DFT results

crystal; symmetry; system; theory; remark; result
amorphous indium gallium zinc oxide with an atomic ratio of In:Ga:Zn = 2:1:2; -; "Ga atom (bonded to 4 O; to 5 O without the defect; 3.93 Å from the defect) at an O vacancy (charge 0; the missing O was bonded to 1 In and 2 Ga; nearest metals Ga at 1.2 Å, In at 1.9 Å, Ga at 2.1 Å, Ga at 3.3 Å and Zn at 3.4 Å)"; LAK on r2SCAN geometries; "such values missed their lab check; a learned potential made the glass; it may ionize in a larger cell"; ⁷¹Ga quadrupole coupling C_Q (eQV_zz/h) 22.4 MHz
diamond cubic Si; -; substitutional Pt next to substitutional As, charge +1, atom: Si with 3 Si at 2.34 to 2.36 Å and 1 As at 2.40 Å, 2.4 Å from the defect; HSE06 ΔSCF on r2SCAN geometries; "such values missed their lab check; one k-point can split like atoms by about 0.3 eV; the frozen core may make Si's shifts 10 to 20% too large"; change in silicon 2p binding energy from its perfect-crystal value 0.64 eV
symmetric Σ9 (221)[1-10] tilt boundary with P-for-Ni substitution in NiAl (CsCl prototype); -; 4.06 solute atoms per nm²; PBEsol + Landauer transport; "the same calculation in r2SCAN missed its lab check on pure metals' clean boundaries; a lower structure may exist; may not be converged"; "increase in resistance-area product over the clean boundary 0.17 fΩ m²; areal resistance 1.23 fΩ m²; mean electron reflection probability 56.6 %; G/A (Landauer) 0.4611 ×10¹⁵ S/m²"
perovskite-phase KNbO3; -; (001) film at 0% biaxial strain, space group R3m, pseudocubic axes a ≤ b; r2SCAN+rVV10; "not checked against measurements; the cell is polar, so this may be a frozen ferroelectric's response"; P_ion (formal charges) 25.5 μC/cm²
amorphous In-Ga mixed oxide with a molar In-to-Ga ratio of 1:1; -; "O atom (bonded to 1 In and 2 Ga; 2.39 Å from the defect) at interstitial H (charge -1; as H on metal; nearest metals In at 1.8 Å, Ga at 2.1 Å, In at 2.3 Å, Ga at 3.3 Å and In at 3.4 Å)"; HSE06 on r2SCAN geometries; "such values missed their lab check; a learned potential made the glass; usually not the lowest form at this charge"; ¹⁷O quadrupole coupling C_Q (eQV_zz/h) 5.65 MHz
amorphous HfO2 with 6.7 OH per nm²; -; "reaction Hf(NMe2)4 → HfC8H24N4(H)* (in which the surface's O-H bond parts, with what it took from the surface in brackets; Hf(NMe2)4 = tetrakis(dimethylamido)hafnium) at a full inhibitor layer of butylphosphonic acid (bound by BuPO3H2 + OH* → PC4H10O3* + H2O; 3.3 per nm²), 1.19 nm² cell, gas at 10 Pa"; transition-state theory on HSE06-D3(BJ)//r2SCAN+rVV10; "not checked against measurements; an unconfirmed saddle; one patch of a glass that a learned potential made; with estimated vibrations"; log10[k(250 °C)/s⁻¹] for the adsorbed precursor state reacting -2.9
gaseous n-C4F9; -; name: nonafluorobutyl radical; binary-encounter-Bethe (BEB) theory on Hartree-Fock orbitals with an ωB97M-V threshold; not checked against measurements; "Maxwellian electron-impact ionization rate coefficient at Te = 2 eV 4e-17 m³/s; Maxwellian electron-impact ionization rate coefficient at Te = 3 eV 4.2e-16 m³/s; Maxwellian electron-impact ionization rate coefficient at Te = 5 eV 4.5e-15 m³/s; Maxwellian electron-impact ionization rate coefficient at Te = 10 eV 4.1e-14 m³/s"
dissociation of CrO2I2 into CrOI2 and O in the gas phase; -; -; r2SCAN-D4//ωB97X-D3(BJ); "not checked against measurements; the double hybrid and the other functionals disagree"; BDE at 0 K 4.82 eV
InGaZnO4 quenched into the amorphous state at 270 K ps⁻¹; -; "O atom (bonded to 1 In, 1 Ga and 2 Zn; 3.69 Å from the defect) at interstitial H (charge +1; as a hydroxyl; nearest metals Ga at 2.3 Å, Zn at 2.5 Å, Zn at 2.7 Å, In at 2.8 Å and In at 3.5 Å)"; r²SCAN; "not checked against measurements; a learned potential made the glass; includes a lasting rearrangement of the glass; without the cell's charged background, about 0.2 eV higher per unit of positive charge; with the core hole its sign may differ"; "O 1s binding energy shift without final-state effects, relative to the O average in the defect-free film -0.20 eV; change in the atom's initial-state O 1s binding energy on introducing the defect 0.19 eV"
Al(111) with 0.9 Cl per nm² on its terrace; -; etch step *AlCl + *Cl → AlCl2(g) (the Al is an adatom, and takes Cl from the terrace), 1.10 nm² cell; r2SCAN+rVV10; the saddle may be that of another motion; ΔE_ZPE for the activation barrier 0.00 eV
dissociative attachment process e + CF3CN → N + CF3C⁻ in the gas phase; -; parent molecule: trifluoroacetonitrile; CCSD(T)//ωB97X-D3(BJ); not checked against measurements; thermochemical threshold Eth(0 K) 6.64 eV
clean TiN(100) slab versus an a-Si3N4 slab with mixed termination (4.3 NH2 + 4.3 NH per nm²); -; "initial uptake of tricarbonyl(trimethylenemethane)ruthenium after the inhibitor butyltrihydroxysilane (100 Pa; a layer with a one-molecule gap in each cell wherever it stays), precursor at 10 Pa"; transition-state theory on optB88-vdW//r2SCAN+rVV10 (no better than guessing on published processes); "r2SCAN+rVV10 missed its lab check on sticking probabilities; first steps on ideal surfaces, not a film's selectivity; one patch of a glass that a learned potential made; the slab has a lower form; this approach missed its lab check on selectivity; uptake on Si3N4 is rough; uptake on TiN(100) may be too low"; "base-10 logarithm of the TiN(100)-to-Si3N4 uptake rate ratio at 150 °C -31.8; base-10 logarithm of the TiN(100)-to-Si3N4 uptake rate ratio at 250 °C -26.2; base-10 logarithm of the TiN(100)-to-Si3N4 uptake rate ratio at 350 °C -22.3"
two-atom system of uncharged F and Nb in free space; -; lowest electronic state found, head-on collision, by centre-of-mass energy; scalar-relativistic CCSD(T); not checked against measurements; "closest-approach distance at 1 eV 1.375 Å; closest-approach distance at 3 eV 1.334 Å; closest-approach distance at 10 eV 1.231 Å; closest-approach distance at 30 eV 1.071 Å; closest-approach distance at 100 eV 0.852 Å; closest-approach distance at 300 eV 0.659 Å"
amorphous In2O3; -; "O atom (bonded to 3 In; to 4 In without the defect; 1.82 Å from the defect) at interstitial H (charge -1; as a hydroxyl; nearest metals In at 2.6 Å, In at 2.7 Å, In at 2.8 Å, In at 2.9 Å and In at 3.0 Å)"; r²SCAN; "not checked against measurements; a learned potential made the glass; metals trap two of the electrons, and in HSE06 such forms are almost never as stable as charge +1; includes a lasting rearrangement of the glass; without the cell's charged background, about 0.2 eV higher per unit of positive charge; with the core hole its sign may differ"; "O 1s binding energy shift without final-state effects, relative to the O average in the defect-free film -0.29 eV; change in the atom's initial-state O 1s binding energy on introducing the defect -0.26 eV"
TS of the ligand exchange MoF6(g) + SiH2Cl2(g) → MoClF5(g) + SiH2ClF(g); -; singlet path; ωB97X-D3(BJ); -; "r(Mo–F) for the bond being broken 2.16 Å; Mayer bond index of the breaking Mo···F bond 0.36; r(Si–Cl) for the bond being broken 2.36 Å; Mayer bond index of the breaking Si···Cl bond 0.57; incipient Mo–Cl bond distance 2.48 Å; MBO(Mo···Cl) for the bond being formed 0.79"
HfZrO4; Pc; Cr on Hf's site, an ordered alloy, in its lowest form at each charge; r²SCAN; not checked against measurements; "relaxation volume at charge -2, Fermi level at the top of the valence band 2.7 Å3; charge-state -2 relaxation volume, Fermi level pinned to the conduction band edge -1.4 Å3"